{"compound": "the reaction CFO* → CF* + O* on Rh(111)", "method": "rev-vdW-DF2", "TS O···C distance (bond cleavage) [Å]": 1.86, "magnitude of the imaginary frequency at the transition state in the rigid-slab approximation [cm-1]": 547, "net Bader charge on the adsorbate in the activated complex [e]": -0.76, "zero-point vibrational energy correction to the forward reaction barrier [eV]": -0.07}
{"compound": "dissociation of adsorbed HCOOH into adsorbed CHOH and O on CO-precovered Ru(0001) (9.8 CO per nm²)", "system": "simulation cell of 1.02 nm² in the surface plane", "method": "rev-vdW-DF2", "TS O···C distance (bond cleavage) [Å]": 1.67, "magnitude of the imaginary frequency at the transition state in the rigid-slab approximation [cm-1]": 302, "net Bader charge on the adsorbate in the activated complex [e]": -0.36, "zero-point vibrational energy correction to the forward reaction barrier [eV]": -0.06}